DFT results

## α-NiS in P63/mmc, +3.6% shear strain between [11-20] and [1-100]
DFT (PBE) results
nearest-neighbor distance averaged over all atoms: 2.351 Å
shortest bond length from S to its first coordination sphere: 2.351 Å
maximum distance from S to its first-shell neighbors: 2.407 Å

## AlSb (aluminium antimonide) in F-43m, cubic
WC+SOC results
calculated band gap E_g: 1.0 eV
experiment: band gap = 1.58 eV (zincblende, 300 K)

## In2O (diindium monoxide) in Pn-3m, cubic
DFT (r2SCAN) results
lowest ω_opt(Γ) (< 0 if imaginary): -84.90 1/cm

## Al4HfZrC5 in R3m, rhombohedral
vdW-DF2 results
mean density of states in a window of roughly ±0.4 eV centred on E_F: 0.150 states/eV per atom